Calculated properties

| Formula | Symmetry | Case | Method | Remark | Result | observed |
|---|---|---|---|---|---|---|
| CoNiCu2 | Cm | Ir substituting for Co (next to 2 Co, 5 Cu and 5 Ni), 1 in 6 | DFT-PBE | - | density of states N(E) averaged over approximately EF ± 0.4 eV 1.002 states/eV per atom; spin polarisation of the electronic states near the Fermi level -54.84 %; largest atomic spin magnetic moment 1.755 μB | - |
| TiSnS2Se2 | - | 2D sheet | DFT-PBE | doubtful | work function Φ 5.97 eV | - |
| MgHgF4 | Cmmm, No. 65 | neutral vacant fluorine site (2-fold site), biaxial ε∥ = -0.8% on (100) ≡ {110}_tet, 24 atoms/cell, μi from the pure elements | PBE+D3(BJ) | doubtful: it includes the strain energy of another functional's geometry | defect formation energy 3.66 eV | - |
| InAlN2 (11-20) surface | R3m, No. 160 | 9.9 Å thick | DFT-PBEsol | - | CBM depth below vacuum 4.35 eV | - |
| Mg2CdZnO4 | R-3m, No. 166 | - | SevenNet-0 (machine-learned potential) | - | formation enthalpy -1.93 eV per atom | - |
| InGaAlP3 | Imm2 | Si substituting for P (next to 2 Al and 2 In), 1 in 15 | MACE-MPA-0 (machine-learned potential) | - | substitution energy E_sub 1.50 eV | - |
| hcp titanium (0001) surface | - | 11.5 Å thick | EAM (force field) | - | surface energy γ 1.28 J m⁻² | Ti (P63/mmc): mean surface energy = 1.7 J/m² |
| Rb2SBr3I3 | R3m, No. 160 | - | PW91 | doubtful | electron effective mass 0.26 m_0 | - |